First-principles data

Hg3STe2 (Cmc2_1) by Stillinger-Weber (force field) → Voigt–Reuss–Hill shear modulus 16.02 GPa, isotropic Young's modulus in the Voigt–Reuss–Hill (VRH) scheme 43.30 GPa, Poisson's ratio (Voigt–Reuss–Hill average) 0.351, longitudinal sound velocity vl (polycrystalline) 2.943 km s⁻¹, polycrystalline transverse sound velocity 1.410 km s⁻¹, ΘD (elastic) 151.0 K
Ba4SSe3 (P4/mmm) by PET-OMAD-S (machine-learned potential) → Voigt–Reuss–Hill shear modulus 21.20 GPa, isotropic Young's modulus in the Voigt–Reuss–Hill (VRH) scheme 53.97 GPa, elastic stiffness coefficient c11 66.19 GPa, elastic stiffness coefficient c12 38.48 GPa, elastic stiffness coefficient c13 13.77 GPa, elastic stiffness coefficient c33 91.50 GPa
CuAlS2 (P-4m2) by DFT-r2SCAN → Voigt–Reuss–Hill shear modulus 38.17 GPa, isotropic Young's modulus in the Voigt–Reuss–Hill (VRH) scheme 100.4 GPa, elastic stiffness coefficient c11 160.3 GPa, elastic stiffness coefficient c12 45.48 GPa, elastic stiffness coefficient c13 72.15 GPa
CaMg2In2N4 (Cm) by DFT-PBEsol → Voigt–Reuss–Hill shear modulus 45.94 GPa, isotropic Young's modulus in the Voigt–Reuss–Hill (VRH) scheme 120.1 GPa, Poisson's ratio (Voigt–Reuss–Hill average) 0.307, longitudinal sound velocity vl (polycrystalline) 5.847 km s⁻¹, polycrystalline transverse sound velocity 3.085 km s⁻¹
Bi5SbWO12 (P1) by MACE-MPA-0 (machine-learned potential) → Voigt–Reuss–Hill shear modulus 26.85 GPa, isotropic Young's modulus in the Voigt–Reuss–Hill (VRH) scheme 71.10 GPa, highest Γ-point phonon frequency of the simulation cell 763.2 cm-1, energy of mixing ΔE_mix (reference states: Bi6WO12 and Sb6WO12, both in space group R-3) -0.576 meV/atom, Poisson's ratio (Voigt–Reuss–Hill average) 0.324, longitudinal sound velocity vl (polycrystalline) 3.478 km s⁻¹
Tl2PdHgCl6 (C2/m) by DFT-PBEsol → Voigt–Reuss–Hill shear modulus 5.70 GPa, isotropic Young's modulus in the Voigt–Reuss–Hill (VRH) scheme 15.11 GPa, Poisson's ratio (Voigt–Reuss–Hill average) 0.325, longitudinal sound velocity vl (polycrystalline) 1.993 km s⁻¹, polycrystalline transverse sound velocity 1.014 km s⁻¹
In3Al2P3Sb2 (R3m) by PET-OMat-S (machine-learned potential) → Voigt–Reuss–Hill shear modulus 26.82 GPa, isotropic Young's modulus in the Voigt–Reuss–Hill (VRH) scheme 68.62 GPa, elastic stiffness coefficient c11 88.88 GPa, elastic stiffness coefficient c12 33.13 GPa, elastic stiffness coefficient c13 28.99 GPa, elastic stiffness coefficient c33 107.0 GPa
Li2Ba2PAs (P-6m2) by MACE-MPA-0 (machine-learned potential) → Voigt–Reuss–Hill shear modulus 25.39 GPa, isotropic Young's modulus in the Voigt–Reuss–Hill (VRH) scheme 63.92 GPa, elastic stiffness coefficient c11 86.37 GPa, elastic stiffness coefficient c12 32.34 GPa, elastic stiffness coefficient c13 27.39 GPa, elastic stiffness coefficient c33 58.77 GPa
In6BiSb2Te2Se (C2/m) by PET-MAD-S 1.6 (machine-learned potential) → Voigt–Reuss–Hill shear modulus 26.40 GPa, isotropic Young's modulus in the Voigt–Reuss–Hill (VRH) scheme 67.30 GPa, highest Γ-point phonon frequency of the simulation cell 140.3 cm-1, Poisson's ratio (Voigt–Reuss–Hill average) 0.275, longitudinal sound velocity vl (polycrystalline) 3.449 km s⁻¹, polycrystalline transverse sound velocity 1.923 km s⁻¹
PdAg2Ga (Fmmm) by PET-OMat-S (machine-learned potential) → Voigt–Reuss–Hill shear modulus 21.03 GPa, isotropic Young's modulus in the Voigt–Reuss–Hill (VRH) scheme 58.95 GPa, highest Γ-point phonon frequency of the simulation cell 190.7 cm-1, Poisson's ratio (Voigt–Reuss–Hill average) 0.402, longitudinal sound velocity vl (polycrystalline) 3.613 km s⁻¹, polycrystalline transverse sound velocity 1.465 km s⁻¹
InSnI2Br (Cm) by DFT-PBEsol → Voigt–Reuss–Hill shear modulus 6.03 GPa, isotropic Young's modulus in the Voigt–Reuss–Hill (VRH) scheme 15.43 GPa, highest Γ-point phonon frequency of the simulation cell 151.2 cm-1, energy of mixing ΔE_mix (reference states: InSnI3 and InSnBr3, both in space group C2/m) 5.821 meV/atom, Poisson's ratio (Voigt–Reuss–Hill average) 0.281, longitudinal sound velocity vl (polycrystalline) 1.995 km s⁻¹
GaAl2SbAs2 (Imm2) by DFT-r2SCAN → Voigt–Reuss–Hill shear modulus 41.29 GPa, isotropic Young's modulus in the Voigt–Reuss–Hill (VRH) scheme 103.0 GPa, Poisson's ratio (Voigt–Reuss–Hill average) 0.247, calculated Vickers hardness (empirical relation) 6.235 GPa, longitudinal sound velocity vl (polycrystalline) 5.280 km s⁻¹
CsLiHfBr4Cl2 (C2) by DFT-PBEsol → Voigt–Reuss–Hill shear modulus 4.64 GPa, isotropic Young's modulus in the Voigt–Reuss–Hill (VRH) scheme 12.34 GPa, Poisson's ratio (Voigt–Reuss–Hill average) 0.329, longitudinal sound velocity vl (polycrystalline) 2.193 km s⁻¹, polycrystalline transverse sound velocity 1.108 km s⁻¹
Ba2Sr2AsSe2I (P2/m) by B3LYP → Voigt–Reuss–Hill shear modulus 19.36 GPa, isotropic Young's modulus in the Voigt–Reuss–Hill (VRH) scheme 48.23 GPa, highest Γ-point phonon frequency of the simulation cell 144.2 cm-1, energy of mixing ΔE_mix (reference states: Ba4AsSe2I and Sr4AsSe2I, both in space group P2/m) 20.97 meV/atom, Poisson's ratio (Voigt–Reuss–Hill average) 0.245, longitudinal sound velocity vl (polycrystalline) 3.591 km s⁻¹
PtO2F (C222_1) by DFT-PBEsol → Voigt–Reuss–Hill shear modulus 12.74 GPa, isotropic Young's modulus in the Voigt–Reuss–Hill (VRH) scheme 31.10 GPa, Poisson's ratio (Voigt–Reuss–Hill average) 0.221, longitudinal sound velocity vl (polycrystalline) 2.178 km s⁻¹, polycrystalline transverse sound velocity 1.304 km s⁻¹, ΘD (elastic) 179.8 K
Ag2ZrP2 (P-3m1) by PET-OMat-S (machine-learned potential) → Voigt–Reuss–Hill shear modulus 43.99 GPa, isotropic Young's modulus in the Voigt–Reuss–Hill (VRH) scheme 115.3 GPa, elastic stiffness coefficient c11 173.1 GPa, elastic stiffness coefficient c12 78.90 GPa, elastic stiffness coefficient c13 75.74 GPa, elastic stiffness coefficient c33 120.5 GPa